Simulation summary

r2SCAN+U predicts that triclinic Fe9Li10O19 [P-1] has a theoretical band gap of 0.6 eV.

DFT-PBE gives cubic N8Ti7 [Fm-3m] a theoretical band gap of 0.0 eV.

DFT-HSE06 gives cubic Cl6In2LiSc [Fm-3m] a theoretical band gap of 4.2 eV.

DFT-HSE06 predicts that rhombohedral AuGeP [R3m] has a theoretical band gap of 1.2 eV.